[DFT (r2SCAN)] Ta2Cr3Mn (R-3m): abs(m_spin) on Mn (SOC) = 2.30 Bohr magnetons
[DFT (r2SCAN)] FeRh8Pt2 (C2/m): abs(m_spin) on Fe (SOC) = 3.38 Bohr magnetons, abs(m_spin) on Rh (SOC) = 0.15 Bohr magnetons
[DFT (r2SCAN)] Na2NpO3 (C2/m): abs(m_spin) on Np (SOC) = 2.46 Bohr magnetons
[r2SCAN+rVV10] K3U2ZrS6 (C2/m): abs(m_spin) on U (SOC) = 2.32 Bohr magnetons, abs(m_spin) on Zr (SOC) = 0.53 Bohr magnetons
[DFT (r2SCAN)] VMnRuIr (F-43m): abs(m_spin) on Mn (SOC) = 3.77 Bohr magnetons
[r2SCAN+rVV10] Cu2MnSnTeSe3 (Cm): abs(m_spin) on Mn (SOC) = 4.23 Bohr magnetons
[r2SCAN+rVV10] Sr2PuCl8 (C2/m): abs(m_spin) on Pu (SOC) = 3.64 Bohr magnetons, total spin moment (SOC included) = 3.86 μB per formula unit
[r2SCAN+U] Rb2KUF6 (P21/c): abs(m_spin) on U (SOC) = 2.38 Bohr magnetons, total spin moment (SOC included) = 2.90 μB per formula unit
[DFT (r2SCAN)] PuAgAsO (P4/nmm): abs(m_spin) on Pu (SOC) = 3.83 Bohr magnetons
[r2SCAN+rVV10] CeCdBi2 (I4/mmm): abs(m_spin) on Ce (SOC) = 1.08 Bohr magnetons, total spin moment (SOC included) = 1.12 μB per formula unit
[DFT (r2SCAN)] MnNi2Au (I4/mmm): abs(m_spin) on Mn (SOC) = 3.80 Bohr magnetons, abs(m_spin) on Ni (SOC) = 0.53 Bohr magnetons, total spin moment (SOC included) = 4.83 μB per formula unit
[DFT (r2SCAN)] Li2BaPu2O7 (I4/mmm): abs(m_spin) on Pu (SOC) = 2.42 Bohr magnetons